Task: estimate the AM05 result for Ta2Ru in P4/mmm, No. 123.
Answer: calculated band gap E_g 0.00 eV